DFT results

half-Heusler LiAlGe, P substituting for Ge, substituted fraction x = 1/16 by GGA-PBEsol → D(E) averaged from about 0.4 eV below to about 0.4 eV above EF 0.095 states/eV per atom
trigonal Mo3CrN4 in P-3m1, In substituting for Cr, substituted fraction x = 1/4 by GGA-PBE → unit cell dimension a 2.863 Å, c 11.27 Å, average nearest-neighbor distance at the 6-coordinate dopant site 2.254 Å
orthorhombic V2HfTa2C5 in Imm2, (0 1 0) facet, 8.8 Å thick by GGA-PBE → E_vac − EF 3.79 eV
tetragonal ordered Mg0.75Zn0.25O in I4/mmm, (1 0 0) facet, 10.7 Å thick by MACE-MPA-0 (machine-learned potential) → specific surface energy 0.71 J/m^2